First-principles data

compound, symmetry, case, functional, theoretical bandgap energy [eV]
Be₅CdTe₆, No. 157, -, rMS-RPBEl, 2.2
CuPt₂W, No. 123, "+1.5% (100) biaxial strain, out-of-plane dimension fixed", HISS+SOC, 0.0